PET-OMAD-S (machine-learned potential) predicts that W4MoN5 [P-6m2] (+3% uniaxial strain along [0001]) has a volume per atom of 10.2 Å^3/atom.
DFT (r2SCAN) gives GeBiSbTe4 [No. 12] (biaxial ε∥ = +1%, (010) plane) a lattice parameter a of 26.99 Å, a b of 4.267 Å, a c of 7.600 Å, a mass density of 6.970 g/cm³, a mean nearest-neighbour distance of 2.998 Å and a shortest Ge–neighbor distance in the first coordination shell of 2.960 Å.